Q: What does r2SCAN meta-GGA give for CaLu2S4 (Pnma, orthorhombic)?
A: The high-frequency dielectric constant is 5.69, the lattice contribution to the static dielectric constant is 8.87, the refractive index is 2.39, the birefringence Δn is 0.119, the R (below E_g) is 0.168 and the electronic polarizability is 23.0 Å³ per formula unit.

Q: What does r2SCAN meta-GGA give for Ca2ZnP2 (Cmc2_1, orthorhombic)?
A: The single-axis rms displacement u_rms (Ca, 0 K) is 0.052 Å, the single-axis rms displacement u_rms (Zn, 0 K) is 0.047 Å and the single-axis rms displacement u_rms (P, 0 K) is 0.051 Å.